Task: estimate the GGA-PBEsol result for β-Zn2V2O7 (C2/m) (at 12 GPa).
Answer: theoretical band gap 1.82 eV

Task: estimate the GGA-PBE result for rhombohedral ordered Sn$_{0.375}$Si$_{0.625}$ (R3m) ((0001) in-plane biaxial strain of +2%, no out-of-plane cell relaxation) (remark: doubtful).
Answer: density of states N(E) averaged over approximately E$_{F}$ ± 0.2 eV 0.031 states/eV per atom